Relaxed structures from a DFT study of adsorbed atomic B on the (110) surface of Mo (Im-3m); unreconstructed, with the step along [1-11], on the vicinal (5 4 -1) surface with terraces 11.5 Å wide, one B per 8.1 Å of step

They can include metastable forms, forms that only their symmetry keeps from distorting, and reference structures, such as a clean host or a free molecule. Many lattices were held, and may come from another functional.

A slab (1 B and 69 Mo atoms), relaxed in PBEsol with the first 33 atoms held:
70
Lattice="8.1268 0 0 0 11.7039 0 0 0 24.6" pbc="T T F"
Mo 0.903 7.524 5.491
Mo 3.612 7.524 5.491
Mo 6.321 7.524 5.491
Mo 1.806 10.032 5.973
Mo 4.515 10.032 5.973
Mo 7.224 10.032 5.973
Mo 0 0.836 6.456
Mo 2.709 0.836 6.456
Mo 5.418 0.836 6.456
Mo 0.903 3.344 6.939
Mo 3.612 3.344 6.939
Mo 6.321 3.344 6.939
Mo 1.806 5.852 7.421
Mo 4.515 5.852 7.421
Mo 7.224 5.852 7.421
Mo 0 8.36 7.904
Mo 2.709 8.36 7.904
Mo 5.418 8.36 7.904
Mo 0.903 10.868 8.387
Mo 3.612 10.868 8.387
Mo 6.321 10.868 8.387
Mo 1.806 1.672 8.869
Mo 4.515 1.672 8.869
Mo 7.224 1.672 8.869
Mo 0 4.18 9.352
Mo 2.709 4.18 9.352
Mo 5.418 4.18 9.352
Mo 0.903 6.688 9.835
Mo 3.612 6.688 9.835
Mo 6.321 6.688 9.835
Mo 1.806 9.196 10.317
Mo 4.515 9.196 10.317
Mo 7.224 9.196 10.317
Mo 2.705 0.003 10.804
Mo 5.409 -0.001 10.805
Mo 8.12 11.702 10.805
Mo 0.883 2.52 11.269
Mo 3.59 2.52 11.265
Mo 6.301 2.52 11.27
Mo 1.766 5.041 11.771
Mo 4.492 5.034 11.75
Mo 7.192 5.046 11.788
Mo 2.662 7.551 12.265
Mo 5.38 7.557 12.259
Mo 8.089 7.564 12.277
Mo 0.879 10.051 12.732
Mo 3.58 10.022 12.766
Mo 6.291 10.028 12.754
Mo 1.801 0.832 13.228
Mo 4.503 0.84 13.225
Mo 7.213 0.832 13.223
Mo 5.398 3.345 13.69
Mo 8.095 3.342 13.703
Mo 2.674 3.362 13.691
Mo 3.656 5.846 14.099
Mo 0.861 5.889 14.229
Mo 6.335 5.882 14.2
Mo 4.494 8.341 14.639
Mo 7.212 8.373 14.579
Mo 1.823 8.327 14.679
Mo 0.001 10.895 15.063
Mo 2.705 10.88 15.069
Mo 5.394 10.893 15.054
Mo 0.901 1.661 15.514
Mo 3.614 1.733 15.531
Mo 6.311 1.693 15.53
B 2.473 6.449 15.782
Mo 7.205 4.106 15.915
Mo 4.485 4.202 15.926
Mo 1.836 4.25 15.946

A slab (1 B and 69 Mo atoms), relaxed in PBEsol with the first 33 atoms held:
70
Lattice="8.1268 0 0 0 11.7039 0 0 0 24.6" pbc="T T F"
Mo 0.903 7.524 5.491
Mo 3.612 7.524 5.491
Mo 6.321 7.524 5.491
Mo 1.806 10.032 5.973
Mo 4.515 10.032 5.973
Mo 7.224 10.032 5.973
Mo 0 0.836 6.456
Mo 2.709 0.836 6.456
Mo 5.418 0.836 6.456
Mo 0.903 3.344 6.939
Mo 3.612 3.344 6.939
Mo 6.321 3.344 6.939
Mo 1.806 5.852 7.421
Mo 4.515 5.852 7.421
Mo 7.224 5.852 7.421
Mo 0 8.36 7.904
Mo 2.709 8.36 7.904
Mo 5.418 8.36 7.904
Mo 0.903 10.868 8.387
Mo 3.612 10.868 8.387
Mo 6.321 10.868 8.387
Mo 1.806 1.672 8.869
Mo 4.515 1.672 8.869
Mo 7.224 1.672 8.869
Mo 0 4.18 9.352
Mo 2.709 4.18 9.352
Mo 5.418 4.18 9.352
Mo 0.903 6.688 9.835
Mo 3.612 6.688 9.835
Mo 6.321 6.688 9.835
Mo 1.806 9.196 10.317
Mo 4.515 9.196 10.317
Mo 7.224 9.196 10.317
Mo 2.708 0.002 10.798
Mo 8.124 0.005 10.795
Mo 5.409 11.701 10.793
Mo 0.884 2.526 11.259
Mo 3.588 2.523 11.26
Mo 6.299 2.518 11.262
Mo 1.773 5.045 11.781
Mo 4.491 5.044 11.788
Mo 7.188 5.052 11.785
Mo 2.701 7.522 12.23
Mo 8.098 7.549 12.278
Mo 5.405 7.554 12.285
Mo 0.893 10.045 12.712
Mo 3.599 10.031 12.742
Mo 6.305 10.041 12.741
Mo 1.791 0.843 13.224
Mo 4.484 0.821 13.223
Mo 7.185 0.874 13.185
Mo 2.675 3.354 13.685
Mo 5.375 3.358 13.691
Mo 8.089 3.363 13.69
Mo 0.907 5.861 14.193
Mo 3.629 5.877 14.204
Mo 6.338 5.886 14.23
Mo 1.867 8.324 14.567
Mo 4.564 8.388 14.593
Mo 7.306 8.409 14.683
Mo 5.358 10.884 15.076
Mo 8.052 10.96 15.065
Mo 2.63 10.841 15.169
Mo 0.942 1.693 15.527
Mo 3.613 1.661 15.525
Mo 6.321 1.678 15.495
Mo 1.814 4.119 15.907
Mo 4.515 4.111 15.918
Mo 7.202 4.109 15.92
B 0.938 9.448 16.059
